Simulation summary

* Ba6PdPtAu2 (R3, No. 146): DFT-r2SCAN ρλ along the worst axis 66.0 ×10⁻¹⁶ Ω m²
* Ba2Zn15Al2 (R-3m): DFT-r2SCAN ρλ along the worst axis 34.1 ×10⁻¹⁶ Ω m²